DFT results

At the GGA-PBEsol level, Sc3SbSe2 [C2/c] shows a ΔEf of -1.44 eV per atom. According to r2SCAN+rVV10, BaLu2Se4 [Pnma] has a ΔEf of -2.25 eV per atom. At the r2SCAN+rVV10 level, 211 MAX phase Nb2AlC shows a ΔEf of -0.60 eV per atom. According to r²SCAN, Ta4GaC2 [Cmcm] has a ΔEf of -0.57 eV per atom. At the LDA level, Zr6CN [P-31c] shows a ΔEf of -0.76 eV per atom. At the r²SCAN level, GeSeS [I212121] shows a ΔEf of -0.35 eV per atom. According to r2SCAN+U, Ba3MnNb2O9 [P-3m1] has a ΔEf of -3.16 eV per atom. At the HSEsol level, Hf15VO32 [Cm] shows a ΔEf of -3.55 eV per atom. At the r2SCAN+rVV10 level, Bi3InS6 [P21/m] shows a ΔEf of -0.52 eV per atom. According to r2SCAN+rVV10, MgHg2Cd2Se5 [C2] has a ΔEf of -0.66 eV per atom. At the r²SCAN level, Mg2GeO4 [Fd-3m] shows a ΔEf of -2.57 eV per atom. At the HSEsol level, Al2SbAs [P-4m2] shows a ΔEf of -0.40 eV per atom. According to r2SCAN+rVV10, Pb2GeTeSe2 [P3m1] has a ΔEf of -0.43 eV per atom. According to r²SCAN, Co8RhGe8Te7 [P1] has a ΔEf of -0.01 eV per atom. At the r²SCAN level, W11Mo5 [Pm] shows a ΔEf of 0.00 eV per atom. According to r2SCAN+D4, Sb2OSe2 [C2/m] has a ΔEf of -0.66 eV per atom. At the r2SCANh level, YAg8Al7O16 [P-3m1] shows a ΔEf of -2.15 eV per atom. According to r2SCAN+rVV10, KUBr6 [R-3] has a ΔEf of -1.59 eV per atom. According to r²SCAN, La8Hf15Ir16Pt [P-4m2] has a ΔEf of -0.89 eV per atom. At the HSE level, Lu(SeO3)Cl [Pnma] shows a ΔEf of -2.08 eV per atom. According to r2SCAN+rVV10, BaMg2Sb2 [P-3m1] has a ΔEf of -0.96 eV per atom. According to r²SCAN, monazite-type BiPO4 [P21/c] has a ΔEf of -2.09 eV per atom. Experimentally, it has a formation enthalpy of -1173 kJ/mol, or -2.026 eV/atom (monoclinic). At the r²SCAN level, Nb5Ir [Cmmm] shows a ΔEf of -0.30 eV per atom. According to r2SCAN+rVV10, AgCrP2S6 [C2/c] has a ΔEf of -0.49 eV per atom. At the HSEsol level, NaGaTe2 [I4/mcm] shows a ΔEf of -0.70 eV per atom. At the r2SCAN+U level, CeCrF6 [Fm-3m] shows a ΔEf of -3.67 eV per atom. At the r²SCAN level, NbMnCo4 [F-43m] shows a ΔEf of -0.13 eV per atom. According to r²SCAN, HfAu2 [Immm] has a ΔEf of -0.60 eV per atom. At the GGA-PBEsol level, Nb2AlB6 [P6/mmm] shows a ΔEf of -0.54 eV per atom. At the r²SCAN level, CaNi3ZnAl [P-62m] shows a ΔEf of -0.36 eV per atom. At the r²SCAN level, Cu2ZnSnSe2S2 [C2] shows a ΔEf of -0.52 eV per atom. According to r²SCAN, GaAl4Sb5 [Imm2] has a ΔEf of -0.26 eV per atom.